Computed values

## CaPbTi2O5S [Amm2, No. 38]
PBE+U results
remark: doubtful: the cell and its end members may not have kept one structure
energy of mixing from Pb2Ti2O5S and Ca2Ti2O5S in the Amm2 structure: 16.26 meV/atom